- titanium disilicide (No. 70), substrate-free layer, 1.24 nm thick, parallel to the (010) plane, shortest axis: a, longest axis: c, atomic layers: 18, termination: Si on both faces (cut 0.72 Å above the next Ti layer), top-face adsorbate: ordered F, coverage: 4.9 atoms/nm², temperature: 300 K, transport direction: [10-1]: PBEsol on rescaled r2SCAN geometries (remark: not checked against measurements) ballistic conductance per width 5.72 G₀/nm, ballistic conductance per cross-sectional area 0.360 ×10¹⁵ S/m², ratio to the bulk's ballistic conductance per area 0.615, ratio to the bulk's conductivity (at the same constant relaxation time) 0.368, ratio to the clean film's ballistic conductance (along the same crystal direction) 0.781